According to r²SCAN+rVV10, the etch step (*N)2SiF2 + HF(g) → (*N)SiF3 + *NH (HF breaking the Si-N back bond, with a neighbouring group of the surface as the proton's relay; once the site has reacted with 1 HF) on amorphous Si$_3$N$_4$ surface terminated with 4.3 NH$_2$ and 4.3 NH per nm² (at the Si that starts bonded to F at 1.59, F at 1.60, N at 1.72 and N at 1.73 Å, whose 1.73 Å bond breaks, 1.16 nm² cell) (remark: its edge-sharing tetrahedra may be unusually reactive; one patch of a glass that a learned potential made; one site of one small amorphous model; the surface is metastable, as it has a lower form) has an outward dipole moment of the cell with the products adsorbed, relative to the unreacted surface of 0.03 e Å.

At the r²SCAN-D4//ωB97X-D3(BJ) level, the gas-phase dissociation GaHEt2 → GaHEt + C2H5 (remark: not checked against measurements) shows a ΔE$_{diss}$(0 K) of 2.72 eV.

According to HISS, interstitial H near the SiO$_2$/Si(110) interface (5.2 Å into the amorphous SiO2 from interface 2, bonded to 1 O at charge +1, bonded to 1 Si at charge -1) (remark: one site in one model; a metastable level in HSE06; a lower state of another sort isn't counted; the same calculation in HSE06 missed its lab check) has an energy of the 0/-1 charge transition level above the valence-band maximum of silicon of 0.96 eV.

At the HSE level, Mo-substitutional Ir in freestanding ML 2H-MoSe$_2$ (remark: such sites, shapes and spins missed their lab check) shows a total spin moment, charge state +2 of 1 μB, a nearest-neighbour Ir–Se distance in charge state +2 of 2.45 Å, a Bader charge of the Ir atom in charge state +2 of -0.04 e, a total spin moment, charge state +1 of 0.0 μB, a nearest-neighbour Ir–Se distance in charge state +1 of 2.43 Å and a Bader charge of the Ir atom in charge state +1 of -0.03 e.